rSCAN run on Pb2HfSnO6 (Fm-3m) finished: mean electron mass = 0.30 electron masses
hybrid DFT (HSE06) run on Hg1 Na1 Se1 (C2/m, No. 12), +2% axial strain in the [001] direction (remark: doubtful) finished: mean electron mass = 0.35 electron masses
DFT (LDA) run on F1 Na3 Te1 (Pm3̄m, No. 221), (001)-plane biaxial strain: +0.5% finished: mean electron mass = 0.22 electron masses
hybrid DFT (HSE06) run on Ca4 Se1 Sr2 Te5 (C2/m, No. 12), +1% axial strain in the [010] direction (remark: doubtful) finished: mean electron mass = 0.35 electron masses
DFT (r2SCAN) run on Ge1 Mg2 O6 Si1 (P1, No. 1), -0.75% axial strain in the [001] direction finished: mean electron mass = 0.44 electron masses
r²SCAN+D3(BJ) run on C₁₀H₈BrN₃O₂ (P2₁/m, No. 11), (001)-plane biaxial strain: -2% (remark: doubtful) finished: mean electron mass = 7.84 electron masses
r²SCAN+D3(BJ) run on PF₅ (phosphorus(V) fluoride) (P4/n, No. 85) finished: mean electron mass = 0.89 electron masses
DFT (r2SCAN) run on Ge1 O8 Sn1 Zn4 (C2/m, No. 12) finished: mean electron mass = 0.25 electron masses
r²SCAN+D4 run on Cu5 O4 P1 Te1 (P4/nmm, No. 129) finished: mean electron mass = 0.29 electron masses
rev-vdW-DF2 run on montroydite (mercury(II) oxide) (Pnma, No. 62), ε = -2.4% along [010], all other strain components zero finished: mean electron mass = 1.13 electron masses
hybrid DFT (HSE06) run on B2 Ga5 N8 Sc1 (P3m1, No. 156) finished: mean electron mass = 0.86 electron masses
r²SCAN+D3(BJ) run on Bi1 Se3 Si1 (R3̄, No. 148) finished: mean electron mass = 0.19 electron masses